First-principles data

compound, space group, case, theory, remark, substitutional energy [eV]
GaIn3P2As2, No. 115, "Ga-site Si (Si_Ga), site fraction 1/4", DFT-PBE, -, 1.1
NbTa4HfC6, No. 10, "C-site B (B_C) (site 1 of 4), site fraction 1/12", vdW-DF, doubtful: it includes the strain energy of another functional's geometry, 0.0
Si2CGe, No. 156, "Ge-site P (P_Ge), site fraction 1/9", DFT (LDA), doubtful: it includes the strain energy of another functional's geometry, -0.7
Ge3Si5, No. 1, "Si-site B (B_Si) (site 5 of 5), site fraction 1/20", vdW-DF, doubtful: it includes the strain energy of another functional's geometry, 0.8